Computed values

crystal & symmetry & method & transverse speed of sound in a polycrystal [km/s] & elastic Debye temperature [K] \\
\hline
CaSr$_2$BaO$_4$ & Cmmm & rigid-ion Morse (force field) & 2.866 & 370.2 \\
MgGeAsP & I212121 & PET-OMAD-S (machine-learned potential) & 2.721 & 317.4 \\